DFT results

We ran optB88-vdW//rev-vdW-DF2 on the reaction SiN(CH3)2* → N(CH3)2* + Si* on Ru/Si-terminated CsCl-type RuSi(110) precovered with 6.2 C per nm² (surface cell area 0.97 nm²) (remark: the same calculation in rev-vdW-DF2 missed its lab check on clean surfaces' barriers; the surface itself rearranges; the layer rearranges into a higher form than its reference, and a lower one may exist; an adsorbed state may be short-lived; the saddle has no imaginary mode on a rigid slab; may include a further rebuilding of the surface; the barrier may be too low, as DFT didn't follow the whole path; the saddle is mainly another motion than the bond's breaking) and found that its activation energy from the adsorbed reactant is 0.74 eV.